{"formula": "Bi2Sc3Se", "sg": "C2/m", "case": "P atom occupying a Se lattice site, 1 out of 6", "xc": "HISS", "density of electronic states g(E) within roughly 0.4 eV on either side of the Fermi level [states/eV per atom]": 0.298}
{"formula": "NbW3Se5Te3", "sg": "Cm", "case": "neutral Se vacancy (site 1 of 5), 24-atom cell, from the pure elements", "xc": "r2SCAN+SOC", "remark": "doubtful: it includes the strain energy of another functional's geometry", "defect formation enthalpy ΔH_f [eV]": 3.29}
{"formula": "TaWMo2", "sg": "Imm2", "case": "(010) surface, 4.5 Å film", "xc": "HISS", "workfunction [eV]": 4.60}
{"formula": "Zn4MgSe5", "sg": "I-4", "case": "(100) surface, 13.5 Å thick film", "xc": "HSEsol", "calculated electronic band gap [eV]": 2.03}
{"formula": "Cu4Lu3YC4", "sg": "I-42m", "xc": "r2SCAN+SOC", "mixing enthalpy with respect to P42/mmc YCuC and P42/mmc LuCuC [meV per atom]": 1.493}
{"formula": "FeSO4F", "sg": "C2/c", "case": "Mn substituting for Fe, 1 in 4", "xc": "DFT-PBEsol", "remark": "not the ground state; doubtful", "calculated largest spacing between adjacent energy levels near the Fermi level [eV]": 0.507}
{"formula": "Ru3HfC", "sg": "Pm-3m", "case": "P atom occupying a C lattice site, 1 out of 8", "xc": "rMS-RPBEl", "density of electronic states g(E) within roughly 0.4 eV on either side of the Fermi level [states/eV per atom]": 0.325}
{"formula": "Ga9Ir2Y3", "sg": "C2/m", "case": "neutral Ir-site vacancy, vs. pure elements, 28 atoms/cell", "xc": "DFT-PBEsol", "defect formation enthalpy ΔH_f [eV]": 1.22}
{"formula": "SrLiBO3", "sg": "P21/c", "case": "Ga atom occupying a B lattice site, 1 out of 4", "xc": "DFT-PBEsol", "substitution energy E_sub [eV]": 3.73}
{"formula": "TaZr2C2N", "sg": "P3m1", "case": "(11-20) surface, 9.7 Å thick film", "xc": "r2SCAN+SOC", "density of electronic states g(E) within roughly 0.2 eV on either side of the Fermi level [states/eV per atom]": 0.342}
{"formula": "Al3N2As", "sg": "P3m1", "case": "neutral Al-site vacancy (site 6 of 6), supercell size: 36 atoms", "xc": "DFT-HSE06", "density of electronic states g(E) within roughly 0.4 eV on either side of the Fermi level [states/eV per atom]": 0.095}
{"formula": "Al2Ir3Mn", "sg": "P-3m1", "xc": "DFT-PBEsol", "net magnetic moment μ [μ_B/atom]": 0.67}
{"formula": "Zn2MgRb2Se4", "sg": "C2/m", "xc": "DFT-PBEsol", "lowest optical phonon frequency at Γ (imaginary shown as negative) [1/cm]": 55.00}
{"formula": "Ag3Yb5", "sg": "Fmmm", "case": "neutral N in an interstitial position, supercell size: 32 atoms", "xc": "DFT-PBEsol", "remark": "doubtful: the average over energy may be far from the value at the Fermi level itself, and can even change the other way", "density of electronic states g(E) within roughly 0.4 eV on either side of the Fermi level [states/eV per atom]": 6.528}
{"formula": "BaCa3O4", "sg": "Pm-3m", "xc": "SevenNet-0 (machine-learned potential)", "atomic volume [Å^3/atom]": 16.7}
{"formula": "MgLi2SiS4", "sg": "I-42m", "xc": "DFT-PBEsol", "length of lattice vector a [Å]": 5.373, "density ρ [g/cm3]": 2.048, "average nearest-neighbor distance ⟨d_NN⟩ [Å]": 2.242, "average distance from S to its 4 nearest neighbors [Å]": 2.346}
{"formula": "NiRuMo2", "sg": "I4/mmm", "xc": "HISS", "calculated electronic band gap [eV]": 0.00}
{"formula": "Sn2Ge3", "sg": "I41", "case": "neutral Sn-on-Ge antisite (next to 3 Ge and 1 Sn), 30-atom cell", "xc": "TPSS", "density of electronic states g(E) within roughly 0.4 eV on either side of the Fermi level [states/eV per atom]": 0.058}
{"formula": "ZrNi3Ge2", "sg": "P63/mmc", "case": "(10-10) surface, 6.8 Å film", "xc": "DFT-PBEsol", "density of electronic states g(E) within roughly 0.2 eV on either side of the Fermi level [states/eV per atom]": 0.668}
{"formula": "Ti", "sg": "P6/mmm", "case": "(10-11) surface, 20.5 Å thick film", "xc": "r2SCAN+rVV10", "density of electronic states g(E) within roughly 0.2 eV on either side of the Fermi level [states/eV per atom]": 1.053}
{"formula": "Ti8Si2CN3", "sg": "Cm", "xc": "PET-OMAD-S (machine-learned potential)", "bulk modulus B_0 [GPa]": 187}
{"formula": "HfTi2C2N", "sg": "I4mm", "case": "(110) surface, 4.4 Å film", "xc": "optB88-vdW", "density of electronic states g(E) within roughly 0.2 eV on either side of the Fermi level [states/eV per atom]": 0.311}
{"formula": "TaHfSi", "sg": "P4/mbm", "xc": "DFT-PBEsol", "atomic volume [Å^3/atom]": 16.8}
{"formula": "SnCa2O4", "sg": "Pbam", "case": "Sc atom occupying a Sn lattice site, 1 out of 4", "xc": "DFT-PBEsol", "substitution energy E_sub [eV]": -2.30}